DFT results

Calculations on a Ta-on-Hf substitution (TaHf) in ferroelectric orthorhombic HfO2 (net magnetization 1 μB (q = -2), 0 μB (q = -3), metastable geometry for q = -3) with r2SCAN + one-dimensional multiphonon theory with HSE06 coupling (remark: one charge is never the lowest (negative U); such values missed their lab check badly, and real capture can be far faster) yield a direct multiphonon capture cross-section at 300 K (electron capture at charge -2) of 3e-20 cm².